With r2SCAN with HSE06 band edges, we obtain for crystalline Zr3AlC4 on amorphous ZrO2 with 7 O/nm² between them (remark: a learned potential made the glass; doubtful) a p-type Schottky barrier height of 3.663 eV. Calculations on O as an interstitial at the interface of Er3Si5(0001) on Si(111) (1.3×10¹⁴ per cm²) with HSE06 (remark: another sort of site lies lower; a coarse k-mesh; an idealized interface; the same calculation in r2SCAN failed its lab check) yield an n-type SBH modulation by the interfacial dopant, relative to the undoped contact of 0.09 eV. Calculations on a P4/mmm TiAlN₂(001) [rock salt (100)] contact to I4/mmm Ca₄Sb₂O(001) with r2SCAN+rVV10 with HSE06 band edges (remark: this method failed a lab check: a barrier's change between two metals on one substrate) yield an n-type Schottky barrier height of -0.12 eV and a p-type Schottky barrier height of 1.48 eV. Calculations on Ta/CdSe(101̄0) with r²SCAN yield an interfacial energy σ of 0.29 J/m². Calculations on the 2D heterostructure MoTeSe/HfS₂ with HSE06 with r2SCAN's spin-orbit shift yield a calculated band gap of HfS₂ of 2.007 eV and a calculated band gap of MoTeSe of 1.592 eV. Calculations on an Im3̄m Mo(110) contact to Fd3̄m La₂Hf₂O₇(110) with r2SCAN+rVV10 with HSE06 band edges (remark: this method failed a lab check: a barrier's change between two metals on one substrate) yield an n-type Schottky barrier height of 2.15 eV and a p-type Schottky barrier height of 3.76 eV. Calculations on a P6₃/mmc Zr₃Al₃C₅(0001) contact to Fm3̄m Rb₂SnCl₆(111) with r2SCAN+rVV10 with HSE06 band edges (remark: this method failed a lab check: a barrier's change between two metals on one substrate) yield an n-type Schottky barrier height of -0.16 eV and a p-type Schottky barrier height of 3.93 eV. Calculations on I41/amd ThCl4(101) on R-3m CuAlO2(01-12) with r2SCAN+rVV10 with HSE06 band edges yield a valence band offset Ev(ThCl₄) − Ev(CuAlO₂) of -1.57 eV and a conduction band offset Ec(ThCl₄) − Ec(CuAlO₂) of 0.01 eV. With r2SCAN+rVV10, we obtain for I4₁md TaAs(101) deposited on P2₁/m V₂O₅(001) (remark: this method failed a lab check: work of separation) a work of interfacial separation of 2.53 J/m². Calculations on P2₁3 CoSi(111) deposited on Fm3̄m ZrO₂(111) with r2SCAN+rVV10 yield a shortest nearest-neighbor distance across the interface of 1.94 Å and a potential step due to the interface dipole of 0.53 eV. With HSE06 + spin-orbit coupling, we obtain for Sn₀.₀₆₂₅Si₀.₉₃₇₅/Ge₀.₃₁₂₅Si₀.₆₈₇₅ on Si(110) a conduction band offset Ec(Si₀.₆₈₇₅Ge₀.₃₁₂₅) − Ec(Si₀.₉₃₇₅Sn₀.₀₆₂₅) of 0.139 eV, a valence band offset Ev(Si₀.₉₃₇₅Sn₀.₀₆₂₅) − Ev(Si₀.₆₈₇₅Ge₀.₃₁₂₅) of -0.070 eV, a calculated band gap of Sn0.0625Si0.9375 of 0.778 eV and a calculated band gap of Ge0.3125Si0.6875 of 0.848 eV. With r2SCAN+rVV10, we obtain for P4/nmm HfSiS(001) deposited on Pm3̄n W(100) a work of interfacial separation of 2.64 J/m², a shortest nearest-neighbor distance across the interface of 2.46 Å and a contact potential Vc of -0.38 eV. Calculations on Cmcm TiSi₂(001) deposited on I4̄2d CuInSe₂(110) with r2SCAN+rVV10 (remark: this method failed a lab check: work of separation) yield a work of interfacial separation of 1.13 J/m². With r2SCAN with HSE06 band edges, we obtain for ZrRu₂/AlN(0001) (remark: this method failed its lab check) an n-type Schottky barrier height of 3.12 eV and a p-type Schottky barrier height of 2.49 eV. Calculations on Cd/AlGaAs₂(001) with r²SCAN yield an interfacial energy σ of 0.56 J/m². With r2SCAN+rVV10, we obtain for P2₁ HfZrO₄(001) [ferroelectric hafnia (100)] deposited on P3̄m1 MgI₂(0001) a work of interfacial separation of 0.26 J/m², a shortest nearest-neighbor distance across the interface of 3.37 Å and a potential step due to the interface dipole of 0.16 eV. With r²SCAN, we obtain for crystalline Zr3VN4 on amorphous ZrO2 with 2 O/nm² between them (remark: a learned potential made the glass) an electrode work function (WF) after interface cleavage of 4.715 eV and a rigid work of separation of 4.255 J/m². With r²SCAN, we obtain for a largely disordered NiTi gate electrode on amorphous Al₂O₃, with 2 interfacial O atoms per nm² (remark: a learned potential made the glass; this method failed its lab check) an effective work function (EWF) of 3.787 eV. With r2SCAN+rVV10, we obtain for Pbam PbZrO₃(001) (distorted by relaxation) deposited on Fm3̄m Pd(100) (remark: this method missed its lab check) a total (electronic + ionic) dielectric constant of the film's bulk phase along the interface normal of 89.1 and a bulk high-frequency dielectric constant of the film material along the film normal of 5.72. With r2SCAN with hybrid band edges, we obtain for amorphous Be2Ta2O7 on 4H-SiC (remark: a learned potential made the glass) a valence band offset (barrier for holes) of 2.728 eV. Calculations on R-3m NaErS2(10-14) on Cmcm AgCuS(010) with r2SCAN+rVV10 with HSE06 band edges (remark: 4f levels left out) yield a valence band offset Ev(NaErS₂) − Ev(AgCuS) of 0.17 eV and a conduction band offset Ec(NaErS₂) − Ec(AgCuS) of 2.17 eV. With r2SCAN with hybrid band edges, we obtain for the amorphous Be₀.₆Nb₀.₄O₁.₆/GaN interface (remark: a learned potential made the glass) a valence band offset (barrier for holes) of 1.421 eV. Calculations on S_Si substitutional impurity at the CoSi₂(110)∥Si(110) interface (0.8×10¹⁴ cm⁻²) with r²SCAN (remark: the contact is strongly strained; an idealized interface; this method failed its lab check) yield an interface segregation energy E_seg with respect to bulk Si of -1.39 eV and an energy to transfer the dopant from the CoSi₂ interior to the interface of -0.71 eV. Calculations on ErZn₁₂/AlGaN₂(0001) with r2SCAN with HSE06 band edges (remark: this method failed its lab check; 4f levels left out) yield an n-type Schottky barrier height of 1.91 eV and a p-type Schottky barrier height of 2.27 eV. Calculations on the amorphous La₀.₉B₀.₁O₁.₅/4H-SiC interface with dielectric-dependent PBE0 (remark: a learned potential made the glass) yield a calculated gate dielectric bandgap of 5.140 eV. With r²SCAN, we obtain for the amorphous Ge₀.₉Ta₀.₁O₁.₇₆N₀.₂/GaN interface (remark: a learned potential made the glass) a dielectric layer mass density of 4.016 g cm⁻³. With r²SCAN, we obtain for NbRh/Ge(110) an interfacial energy σ of 0.34 J/m². With r2SCAN with HSE06 band edges, we obtain for a ZnZr gate electrode on amorphous Al₂O₃ (remark: a learned potential made the glass; doubtful) a p-type Schottky barrier height of 4.601 eV. With r2SCAN+rVV10 with HSE06 band edges, we obtain for P3221 SiO2(01-11) on Fm-3m SrF2(110) a valence band offset Ev(SiO₂) − Ev(SrF₂) of 1.31 eV and a conduction band offset Ec(SiO₂) − Ec(SrF₂) of 0.10 eV. Calculations on the R3m ZrCl₂(0001)/P2₁/c Pb₂O₃(102̄) heterojunction with r2SCAN+rVV10 with HSE06 band edges yield a valence band offset Ev(ZrCl₂) − Ev(Pb₂O₃) of 1.57 eV and a conduction band offset Ec(ZrCl₂) − Ec(Pb₂O₃) of 0.95 eV. Calculations on LaRu2 on Ge(110) with r2SCAN with HSE06 band edges (remark: this method failed its lab check) yield an n-type Schottky barrier height of 0.78 eV and a p-type Schottky barrier height of -0.13 eV. With r2SCAN+rVV10, we obtain for P63/mmc Ti(0001) on F-43m BN(110) a shortest nearest-neighbor distance across the interface of 1.95 Å and a potential step due to the interface dipole of -0.70 eV.